First-principles data

compound & case & method & remark & stable charge across the gap of InAs [e] \\
\hline
In dangling bond (backed by two As and two O) with added H near the interface of Al2O3 on In-terminated InAs(001) & InAs side, 1.0 Å from interface 1, i.e. the upper (001) face of InAs with cation termination meeting Al$_2$O$_3$ & HISS & one site in one model; shallow levels aren't counted; a lower structure may be missing; a form with H as a separate proton is probably lower & 0.00 \\